DFT results

Calculations on Li3 Nb4 O12 in P1 with r2SCAN and HSE06 (remark: signs depend on the cell's orientation) yield a piezoelectric strain coefficient d21 of -24.5 pC/N, a piezoelectric strain coefficient d22 of 31.6 pC/N, a piezoelectric strain coefficient d23 of 1.2 pC/N, a piezoelectric strain coefficient d24 of -75.2 pC/N, a piezoelectric strain coefficient d25 of -5.8 pC/N and a piezoelectric strain coefficient d26 of -25.4 pC/N.

Calculations on Hf2 N2 S1 in P-3m1 with DFT (r2SCAN) yield a Fröhlich coupling constant α for electrons of 0.866, an electron polaron binding energy E_p of 52 meV, an e⁻ polaron eff. mass of 0.52 m_0, a dimensionless Fröhlich hole–phonon coupling constant of 0.869, a polaron binding energy E_p (holes) of 52 meV and a polaron effective mass m_p* (holes) of 0.53 m_0.

Calculations on valence-band holes in Al1 F1 O4 S1 in C2/c with HSE06 + spin-orbit coupling yield a thermoelectric power at 300 K and a carrier density of 1e+18 cm⁻³ of 674 μV K⁻¹, a thermoelectric power at 300 K and a carrier density of 1e+19 cm⁻³ of 476 μV K⁻¹, a thermoelectric power at 300 K and a carrier density of 1e+20 cm⁻³ of 285 μV K⁻¹ and a thermoelectric power at 300 K and a carrier density of 1e+21 cm⁻³ of 135 μV K⁻¹.

With DFT (r2SCAN), we obtain for Ge1 O8 Ti3 in C222 a specific heat (300 K) of 0.636 J g⁻¹ K⁻¹.

With DFT (r2SCAN), we obtain for SeS2 in C2 (remark: signs depend on the cell's orientation) a second-harmonic generation coefficient d14 of 10.8 pm/V, a second-harmonic generation coefficient d23 of 6.83 pm/V, a second-harmonic generation coefficient d22 of 5.30 pm/V and a second-harmonic generation coefficient d16 of -0.55 pm/V.

Calculations on O3 Sn1 Zr1 in R-3 (at 300 K) with r2SCAN+rVV10 yield a frequency below which phonons contribute 50% of κ_L of 39 cm^-1 and a frequency below which phonons contribute 90% of κ_L of 99 cm^-1.

With DFT (r2SCAN), we obtain for Mg1 O6 Pd3 in Cmmm a frequency of the highest polar LO mode of 731 cm^-1.

With r2SCAN + spin-orbit coupling, we obtain for Si1 Te1 in Cmc21 (remark: The undoped crystal's own electrons and holes change the coefficient by 10 μV/K or more up to 10¹⁸ per cm³ at 600 K and up to 10¹⁹ at 900 K, and the second set's often at heavier doping and lower temperature too. Those values, of which some even have their sign reversed, hang on the gap, and on giving electrons and holes the same relaxation time. r2SCAN usually makes a gap too narrow. HSE06 gives these bands a gap of 0.91 eV) a Seebeck tensor component S_cc at 300 K without doping of -239 μV K⁻¹, a Seebeck tensor component S_cc at 600 K without doping of -160 μV K⁻¹ and a Seebeck tensor component S_cc at 900 K without doping of -121 μV K⁻¹.

Calculations on O6 Sn2 Zr1 in P-31m (at 600 K) with DFT (r2SCAN) yield a frequency below which phonons contribute 50% of κ_L of 85 cm^-1 and a frequency below which phonons contribute 90% of κ_L of 238 cm^-1.

Calculations on Ba1 Ge1 O5 Sn1 in C2/c with DFT (r2SCAN) yield a frequency of the highest polar LO mode of 831 cm^-1.

With HSE06 + spin-orbit coupling, we obtain for valence-band holes in S1 Se1 Si1 in C2/m a thermoelectric power at 600 K and a carrier density of 1e+18 cm⁻³ of 696 μV K⁻¹, a thermoelectric power at 600 K and a carrier density of 1e+19 cm⁻³ of 498 μV K⁻¹, a thermoelectric power at 600 K and a carrier density of 1e+20 cm⁻³ of 301 μV K⁻¹ and a thermoelectric power at 600 K and a carrier density of 1e+21 cm⁻³ of 117 μV K⁻¹.

Calculations on Al2 Ga1 O6 Sc1 in C2/c with DFT (r2SCAN) yield a mean force-constant self-term for Sc of 284 N/m, a mean force-constant self-term for Ga of 253 N/m, a mean force-constant self-term for Al of 424 N/m and a mean force-constant self-term for O of 261 N/m.